First-principles data

Formula & System & Theory & Remark & log10[k(25 °C)/s⁻¹] for crossing the barrier & log10[k(250 °C)/s⁻¹] for crossing the barrier & log10[k(600 °C)/s⁻¹] for crossing the barrier \\
\hline
bare (10$\bar{1}$0) face of hexagonal wurtzite ZnO & etch step *OH + *OH → *O + H2O(g) (H2O forming from OH and a neighbouring OH; once the site has reacted with 2 HCl), 1.34 nm² cell & transition-state theory on r2SCAN+rVV10 & not checked against measurements; the initial surface may have a lower form; the products lie above the transition state & -17.5 & -4.2 & 2.8 \\